Computed values

## Al2Zr3Hf3N2 in Amm2, No. 38, +3.6% (100) biaxial strain, out-of-plane dimension fixed
GGA-PBE results
DOS near EF (about ±0.2 eV): 0.519 states/eV per atom

## Ni3Tm2Si5 in Ibam, No. 72
GGA-PBE results
a: 9.571 angstrom
lattice parameter b: 11.03 angstrom
c: 5.597 angstrom